Computed values

1. Ga2SiTe (space group P3m1), (11-20) surface plane, 6.2 Å film: PBE γ_surf 0.5 J/m²
2. SbAs3Ta4O16 (space group P2): MACE-MPA-0 (machine-learned potential) E_f -2.3 eV per atom